Simulation summary

Compound, Symmetry, Theory, Remark, Result
film of TiAl(110) on Ba3P4(110), -, r2SCAN+rVV10, this method failed a lab check: work of separation, work of separation 1.15 J/m²
film of CoF2(100) on GaAs(110), -, r2SCAN+rVV10, -, work of separation 0.797 J/m²; shortest distance across 1.91 Å; interface dipole 0.0602 eV
tetragonal FeUAs2, P4/nmm, r2SCAN meta-GGA, -, volume 19 Å³ per atom
Pm-3m LaB6(111) on P3121 GaAsO4(0001), -, r2SCAN+rVV10 with HSE06 band edges, this method failed a lab check: a barrier's change between two metals on one substrate, electron barrier 0.361 eV; hole barrier 4.95 eV
film of TbNiSb(100) on AgCl(100), -, r2SCAN+rVV10, -, work of separation 1.46 J/m²; shortest distance across 2.29 Å; interface dipole -1.82 eV
BaHf/a-Al2O3 gate stack, -, r2SCAN meta-GGA, a learned potential made the glass, work function of the parted electrode 2.29 eV; unrelaxed work of separation 2.03 J/m²
"R-3m Cs2O(10-14) on Fd-3m Si(110), fit 4", -, r2SCAN+rVV10, -, work of separation 0.978 J/m²; shortest distance across 1.59 Å; interface dipole -3.16 eV
"P4/mbm Nb3B2(100) on Pm-3m Ti3AlC(100), fit 2", -, r2SCAN+rVV10, -, work of separation 4.44 J/m²; shortest distance across 1.56 Å; contact potential 0.0794 eV
MgCN2(01-12) covered by Al(111), -, r2SCAN+rVV10 with HSE06 band edges, this method failed a lab check: a barrier's change between two metals on one substrate, electron barrier 2.29 eV; hole barrier 2.74 eV
rhombohedral Al2Zn3S6, R3, r2SCAN meta-GGA, -, volume 21 Å³ per atom
film of Pd(111) on AlN(11-20), -, r2SCAN+rVV10, this method failed a lab check: work of separation, work of separation 2.66 J/m²
I-43d Bi4Si3O12(110) on R-3 MgTiO3(10-14), -, r2SCAN+rVV10, -, work of separation 0.950 J/m²; shortest distance across 2.01 Å; interface dipole -0.0410 eV